Within LAK, ordered Mg0.5Zn0.5Ag3 (space group P4/mmm) (remark: doubtful: it includes the strain energy of another functional's geometry) is found to have a ΔE_f of 0.0 eV atom⁻¹. antiperovskite ZnMn3C was studied in DFT (PBE), where its magnetic moment equals 1.4 μB/atom. As measured, it has a saturation moment per atom of 0.942 μB (cubic perovskite, ferromagnetic cubic phase, extrapolated from 231 K). Within PBE+U, VTiO4 (space group Cmmm) (under biaxial strain of -0.8% in the (100) plane) is found to have a magnetic moment of 0.2 μB/atom. ordered Mg0.5Zn0.5O (space group R3m) was studied in PET-OMAD-S (machine-learned potential), where its average volume per atom equals 12 Å3/atom.